First-principles data

Q: What does r²SCAN give for the neodymium magnesium germanide Nd2MgGe2 [P4/mbm, no. 127] (remark: metallic, and in good metals electrons carry most of the heat)?
A: The electronic thermal conductivity by Wiedemann Franz at 300 K is 13 W/(m K), the bulk over shear modulus is 1.34, the longitudinal sound speed is 4.76 km/s, the transverse sound speed is 2.91 km/s, the mean sound speed is 3.21 km/s, the Debye temperature is 329 K and the minimum lattice thermal conductivity is 0.70 W/(m K).

Q: What does r²SCAN give for intermetallic SrScZn2Ga2 [P-3m1, no. 164] (remark: metallic, and in good metals electrons carry most of the heat)?
A: The electronic thermal conductivity by Wiedemann Franz at 300 K is 28 W/(m K), the bulk over shear modulus is 1.35, the longitudinal sound speed is 4.80 km/s, the transverse sound speed is 2.93 km/s, the mean sound speed is 3.24 km/s, the Debye temperature is 350 K and the minimum lattice thermal conductivity is 0.78 W/(m K).

Q: What does r²SCAN give for Pt2La2SbP [P3m1, no. 156] (remark: metallic, and in good metals electrons carry most of the heat)?
A: The electronic thermal conductivity by Wiedemann Franz at 300 K is 11 W/(m K), the bulk over shear modulus is 2.74, the longitudinal sound speed is 4.01 km/s, the transverse sound speed is 1.99 km/s, the mean sound speed is 2.23 km/s, the Debye temperature is 232 K and the minimum lattice thermal conductivity is 0.54 W/(m K).

Task: estimate the r²SCAN result for the lanthanum rhodium germanide LaRh2Ge2 [I4/mmm, no. 139] (remark: metallic, and in good metals electrons carry most of the heat).
Answer: electronic thermal conductivity by Wiedemann Franz at 300 K 33 W/(m K), bulk over shear modulus 1.80, longitudinal sound speed 4.99 km/s, transverse sound speed 2.82 km/s, mean sound speed 3.14 km/s, Debye temperature 352 K and minimum lattice thermal conductivity 0.84 W/(m K)

Q: What does r²SCAN give for intermetallic Sc3Ir2In3 [P-62m, no. 189] (remark: metallic, and in good metals electrons carry most of the heat)?
A: The electronic thermal conductivity by Wiedemann Franz at 300 K is 30 W/(m K), the bulk over shear modulus is 2.23, the longitudinal sound speed is 4.40 km/s, the transverse sound speed is 2.33 km/s, the mean sound speed is 2.61 km/s, the Debye temperature is 287 K and the minimum lattice thermal conductivity is 0.69 W/(m K).

Task: estimate the r²SCAN result for Y2PdCuAl4 [Amm2] (remark: metallic, and in good metals electrons carry most of the heat).
Answer: electronic thermal conductivity by Wiedemann Franz at 300 K 30 W/(m K), bulk over shear modulus 1.61, longitudinal sound speed 5.81 km/s, transverse sound speed 3.39 km/s, mean sound speed 3.76 km/s, Debye temperature 423 K and minimum lattice thermal conductivity 1.0 W/(m K)

Task: estimate the r²SCAN result for NiPdGe2 [Pmc21] (remark: metallic, and in good metals electrons carry most of the heat).
Answer: electronic thermal conductivity by Wiedemann Franz at 300 K 48 W/(m K), bulk over shear modulus 2.35, longitudinal sound speed 5.05 km/s, transverse sound speed 2.63 km/s, mean sound speed 2.94 km/s, Debye temperature 358 K and minimum lattice thermal conductivity 0.96 W/(m K)

Q: What does r²SCAN give for intermetallic Y3Zn2Ga [P-3m1, no. 164] (remark: metallic, and in good metals electrons carry most of the heat)?
A: The electronic thermal conductivity by Wiedemann Franz at 300 K is 16 W/(m K), the bulk over shear modulus is 1.64, the longitudinal sound speed is 4.63 km/s, the transverse sound speed is 2.69 km/s, the mean sound speed is 2.98 km/s, the Debye temperature is 313 K and the minimum lattice thermal conductivity is 0.69 W/(m K).

Q: What does r²SCAN give for the calcium zirconium nickel arsenide CaZrNi2As2 [P63/mmc, no. 194] (remark: metallic, and in good metals electrons carry most of the heat)?
A: The electronic thermal conductivity by Wiedemann Franz at 300 K is 20 W/(m K), the bulk over shear modulus is 2.04, the longitudinal sound speed is 5.36 km/s, the transverse sound speed is 2.92 km/s, the mean sound speed is 3.26 km/s, the Debye temperature is 373 K and the minimum lattice thermal conductivity is 0.92 W/(m K).

Q: What does r²SCAN give for the magnesium rhodium phosphide MgRh6P4 [P-6m2, no. 187] (remark: metallic, and in good metals electrons carry most of the heat)?
A: The electronic thermal conductivity by Wiedemann Franz at 300 K is 7.2 W/(m K), the bulk over shear modulus is 3.83, the longitudinal sound speed is 5.96 km/s, the transverse sound speed is 2.62 km/s, the mean sound speed is 2.96 km/s, the Debye temperature is 368 K and the minimum lattice thermal conductivity is 1.1 W/(m K).

Task: estimate the r²SCAN result for Zr9O2N4 [P-3c1, no. 165] (remark: metallic, and in good metals electrons carry most of the heat).
Answer: electronic thermal conductivity by Wiedemann Franz at 300 K 12 W/(m K), bulk over shear modulus 1.67, longitudinal sound speed 7.17 km/s, transverse sound speed 4.14 km/s, mean sound speed 4.60 km/s, Debye temperature 562 K and minimum lattice thermal conductivity 1.4 W/(m K)

Q: What does r²SCAN give for intermetallic PrCu4Al8 [I4/mmm, no. 139] (remark: metallic, and in good metals electrons carry most of the heat)?
A: The electronic thermal conductivity by Wiedemann Franz at 300 K is 53 W/(m K), the bulk over shear modulus is 1.54, the longitudinal sound speed is 6.37 km/s, the transverse sound speed is 3.76 km/s, the mean sound speed is 4.16 km/s, the Debye temperature is 499 K and the minimum lattice thermal conductivity is 1.3 W/(m K).

Q: What does r²SCAN give for intermetallic HfTiZnGa [I-4m2, no. 119] (remark: metallic, and in good metals electrons carry most of the heat)?
A: The electronic thermal conductivity by Wiedemann Franz at 300 K is 22 W/(m K), the bulk over shear modulus is 1.90, the longitudinal sound speed is 4.74 km/s, the transverse sound speed is 2.63 km/s, the mean sound speed is 2.93 km/s, the Debye temperature is 342 K and the minimum lattice thermal conductivity is 0.85 W/(m K).

Q: What does r²SCAN give for the titanium vanadium phosphide TiVP [Pnma, no. 62] (remark: metallic, and in good metals electrons carry most of the heat)?
A: The electronic thermal conductivity by Wiedemann Franz at 300 K (PBEsol) is 22 W/(m K), the bulk over shear modulus is 1.56, the longitudinal sound speed is 8.26 km/s, the transverse sound speed is 4.85 km/s, the mean sound speed is 5.38 km/s, the Debye temperature is 673 K and the minimum lattice thermal conductivity is 1.8 W/(m K).

Task: estimate the r²SCAN result for the zirconium gallium carbide Zr2GaC [R-3m, no. 166] (remark: metallic, and in good metals electrons carry most of the heat).
Answer: electronic thermal conductivity by Wiedemann Franz at 300 K 32 W/(m K), bulk over shear modulus 1.56, longitudinal sound speed 6.18 km/s, transverse sound speed 3.63 km/s, mean sound speed 4.02 km/s, Debye temperature 467 K and minimum lattice thermal conductivity 1.1 W/(m K)

Q: What does r²SCAN give for the palladium silver phosphide Pd5AgP [P4/mmm, no. 123] (remark: metallic, and in good metals electrons carry most of the heat)?
A: The electronic thermal conductivity by Wiedemann Franz at 300 K is 76 W/(m K), the bulk over shear modulus is 3.37, the longitudinal sound speed is 4.71 km/s, the transverse sound speed is 2.17 km/s, the mean sound speed is 2.45 km/s, the Debye temperature is 294 K and the minimum lattice thermal conductivity is 0.82 W/(m K).